DFT results

compound, symmetry, system, method, remark, result
Hf2CrN3, Immm, -, PBEsol+SOC, -, density of states within about 0.2 eV of the Fermi energy 0.295 states/eV per atom; maximum local spin moment 2.423 μ_B; maximum magnitude of the site-projected orbital moment 0.024 μ_B
Mg2Y2Cu, "Ibam, #72", -, PBEsol, -, density of states within about 0.2 eV of the Fermi energy 0.798 states/eV per atom; Hill-averaged shear modulus G_H 21.41 GPa; VRH-averaged elastic modulus E 56.13 GPa; ν_H 0.311; v_L (polycrystal) 4.347 km/s; S-wave velocity of the polycrystalline material 2.277 km/s
CaSc4Pd5, -, "(110) film, slab thickness of about 9 Å, indexed in the ordered cell, Ca atoms nearest the surface replaced with Ba", PBEsol, -, density of states within about 0.2 eV of the Fermi energy 0.641 states/eV per atom
RuCuAl3, "I4mm, #107", -, PBEsol, -, density of states within about 0.2 eV of the Fermi energy 0.285 states/eV per atom
Mg2Ag2In, "P4/mbm, #127", "(100) facet, 11.3 Å thick film", BLYP, doubtful, density of states within about 0.2 eV of the Fermi energy 0.342 states/eV per atom
Mg2Pd, I4/mcm, "(101) surface, 4.2 Å film", HSE06, doubtful, density of states within about 0.2 eV of the Fermi energy 0.389 states/eV per atom
FeRhPd, "P4/nmm, #129", -, r²SCAN, -, density of states within about 0.2 eV of the Fermi energy 0.923 states/eV per atom; spin polarisation near the Fermi level -17.24 %; maximum local spin moment 3.207 μ_B
Ti2Bi, "I4/mmm, #139", "(100) facet, 10.2 Å thick film", PBEsol, -, density of states within about 0.2 eV of the Fermi energy 1.547 states/eV per atom
RuPt8, "I4/mmm, #139", -, r²SCAN, -, density of states within about 0.2 eV of the Fermi energy 1.747 states/eV per atom
TiW3, "R-3m, #166", "(0001) facet, 3.7 Å thick film", HSE06, doubtful, density of states within about 0.2 eV of the Fermi energy 0.670 states/eV per atom
Ta2NiSi2, "C2/m, #12", -, HSE06, -, density of states within about 0.2 eV of the Fermi energy 0.104 states/eV per atom
Hf2Ni3CuAl2, P3m1, -, r²SCAN, -, density of states within about 0.2 eV of the Fermi energy 0.353 states/eV per atom
TiSn4Se10, C2/m, "sheet, 2 layers", rVV10, -, density of states within about 0.2 eV of the Fermi energy 0.197 states/eV per atom
Sr4AuGa, "P4/mmm, #123", "(110) facet, 10.9 Å thick film", r²SCAN, -, density of states within about 0.2 eV of the Fermi energy 0.913 states/eV per atom
Ni4CuSe8, "F-43m, #216", "(001) facet, 4.9 Å thick film", r²SCAN+rVV10, -, density of states within about 0.2 eV of the Fermi energy 0.635 states/eV per atom
LaPtAuGa2, "P4/nmm, #129", -, LDA, doubtful, density of states within about 0.2 eV of the Fermi energy 0.551 states/eV per atom